DFT results

[DFT (PBEsol)] TaW2Ge3Si3 [Cm]: density = 10.86 g/cm³, mean distance to the nearest neighbour = 2.630 Å, lattice constant a = 12.73 Å, lattice constant b = 3.268 Å, lattice constant c = 8.092 Å, β of the conventional cell = 129.4 °
[DFT (r2SCAN)] Ta2W2Mo3 [C2/m], -0.8% biaxial strain in the (001) plane: density of states within about 0.2 eV of the Fermi level = 0.419 states/eV per atom, energy relative to the unstrained cell = 2.638 meV/atom, mean in-plane stress, positive in tension = -2.929 GPa